Computed values

1. 3C-CSi, H_i–v_Si complex, 3C polytype, charge 0, spin 3/2, about C3v symmetry, nucleus: C with 3 Si at 1.85 Å, with the most spin, mean of 3 alike: DD-PBE0 on HSE06 geometries (remark: a state with opposed spins is lower; not HSE06's ground state) isotropic HFCC for ¹³C 30.8 MHz, ¹³C anisotropic hyperfine parameter b (A∥ = a + 2b) 21.0 MHz, N↑ − N↓ in the atom's Voronoi cell 0.717 electrons
2. diamond (C), v_C–N_C complex, charge -2, spin 1/2, about Cs symmetry, nucleus: C with 4 C at 1.54 to 1.56 Å, 2.46 Å from the atom with the most spin, mean of 2 alike: PBEsol on HSE06 geometries isotropic HFCC for ¹³C 23.4 MHz, ¹³C anisotropic hyperfine parameter b (A∥ = a + 2b) 2.75 MHz, N↑ − N↓ in the atom's Voronoi cell 0.023 electrons